Simulation summary

a (110)-stacked superlattice of perovskite-structured BaTiO3 and BaZrO3 (period of 3 + 1 cation planes, relaxed to zero stress) was studied in r2SCAN+rVV10 (remark: not checked against measurements), where its ΔE_f w.r.t. 0.75 BaTiO3 + 0.25 BaZrO3 (both perovskite) equals 16.6 meV per formula unit.